Computed values

Calculations on F⁻-induced Si–N bond scission in the SiCN model cluster SiF3-NHCH3 in water (3 extra explicit H2O, [etchant] = 1 M, associative pathway) with r2SCAN-D4/SMD//B3LYP-D4 (remark: this method missed its lab check; the change with temperature is unreliable; ωB97M-V's Si-N barriers are far below those from measured etch rates) yield a log10 of the reaction rate per bond in 1/s from the Eyring equation at 80 °C with 1 M etchant of 6.4. Calculations on water-induced In–O bond scission in aqueous InF2(H2O)-OIn(OH)2(H2O) (a molecular model of In2O3) (neat H₂O, hydrolytic route, 3 added explicit H₂O) with PBE0-D3(BJ)/SMD//B3LYP-D4 (remark: this method missed its lab check; the change with temperature is unreliable; the metal has fewer neighbors than in many solids, so may react far more easily than its film; the metal may hold too few waters; ωB97M-V's barriers on metals are below measured ones; forms with a further bridge, which can be much lower, were left out) yield a common logarithm of the transition-state theory (TST) rate per bond per second in pure water at 80 °C of 7.2 and a common logarithm of the transition-state theory (TST) rate per bond per second in pure water at 160 °C of 8.1. Calculations on oxidation in aqueous solution of the Si-Si bond in Si(OH)-Si at a corner atom of a ten-silicon-atom cage capped with H, mimicking a (111) face, by H2O2 together with HCl (3 extra explicit H2O, preassociated etchant at 1 mol/L, multistep oxidation) with LC-ωPBE-D3(BJ)/SMD//B3LYP-D4 (remark: this method missed its lab check; the change with temperature is unreliable) yield a log10(k_Eyring/s⁻¹) per bond at 80 °C with 1 mol/L pre-associated etchant of -8.9. Calculations on the aqueous oxidation of the Si-Si bond of Si(SiH3)F2-SiH3 (a cluster model of silicon) by HO2⁻ (1 further explicit water, etchant at 1 mol/L, multistep oxidation) with ωB97M-V/C-PCM//B3LYP-D4 (remark: this method missed its lab check; the change with temperature is unreliable; with so few waters the barrier may be far off) yield a log10 of the reaction rate per bond in 1/s from the Eyring equation at 80 °C with 1 M etchant of 8.7. With LC-ωPBE-D3(BJ)/SMD//B3LYP-D4, we obtain for the aqueous cleavage of the Si-H bond of Si(OSiH3)2(SiH3)-H (a cluster model of silicon's native oxide) by F⁻ with NH4⁺ (3 further explicit waters, etchant at 1 mol/L, its parts already together, associative path) (remark: this method missed its lab check; the change with temperature is unreliable) a log10(k_Eyring/s⁻¹) per bond at 80 °C with 1 mol/L pre-associated etchant of 1.4. With ωB97M-V/SMD//B3LYP-D4, we obtain for the aqueous cleavage of the Si-O bond of Si(SiH3)3-OH (a cluster model of silicon) by F⁻ (3 extra explicit H2O, [etchant] = 1 M, associative pathway) (remark: this method missed its lab check; rough, as its top isn't a saddle) a log10 of the reaction rate per bond in 1/s from the Eyring equation at 25 °C with 1 M etchant of -1.7 and a base-10 logarithm of the second-order rate constant per bond in L/(mol·s) from the Eyring equation at 25 °C and infinite dilution of -1.7. Calculations on silicon–silicon bond cleavage of SiF3–SiH2CH3 by HF2⁻ in water, modelling carbon-doped silicon (3 extra explicit H2O, [etchant] = 1 M, associative pathway) with LC-ωPBE-D3(BJ)/SMD//B3LYP-D4 (remark: this method missed its lab check; the change with temperature is unreliable) yield a log10 of the reaction rate per bond in 1/s from the Eyring equation at 80 °C with 1 M etchant of -2.6. Calculations on Si–Ge bond oxidation in SiH3-GeH3 (SiGe cluster model) by aqueous H2SO5 (3 more explicit waters, c(etchant) = 1 mol/L, etchant preassembled, oxidation in one step) with ωB97M-V/C-PCM//B3LYP-D4 (remark: this method missed its lab check; the change with temperature is unreliable; ωB97M-V's barriers for Ge and SiGe are far above those from measured etch rates) yield a log10(k_Eyring/s⁻¹) per bond at 80 °C with 1 mol/L pre-associated etchant of -11.2 and a log10(k_Eyring/s⁻¹) per bond at 130 °C with 1 mol/L pre-associated etchant of -9.3.